r²SCAN+rVV10 run on amorphous SiO2 bearing 2.1 trimethylsiloxy groups and 2.1 OH groups per nm², etch step (*O)3Si(OSi(CH3)3) + HF(g) + NH3(g) → (*O)3SiF + NH3(g) + Si(CH3)3(OH)(g) (HF replacing OSi(CH3)3, with NH3 as the proton's relay), at the Si that starts bonded to O at 1.59, O at 1.61, O at 1.65 and O at 1.65 Å, whose 1.59 Å bond breaks, 1.45 nm² cell (remark: one patch of a glass that a learned potential made; one site of one small amorphous model) finished: ZPVE correction to ΔE_coads of the two molecules in the pre-reaction state = 0.16 eV, ΔE_ZPE (separated reactants → separated products) = 0.07 eV
r²SCAN+rVV10 run on (0001) surface of β-Si3N4 terminated by NH2 (6.0 nm⁻²) and NH (6.0 nm⁻²), etch step (*N)2HfF2 + HF(g) + H2O(g) → (*N)HfF3 + *NH + H2O(g) (HF breaking the Hf-N back bond, with H2O as the proton's relay; once the site has reacted with 1 HF; Hf in place of the reacting Si atom; the site also has a dative bond to *NH; the site also has a dative bond to *NH2), 1.50 nm² cell (remark: a proton is already shared or passed in the adsorbed state) finished: ZPVE correction to ΔE_coads of the two molecules in the pre-reaction state = 0.22 eV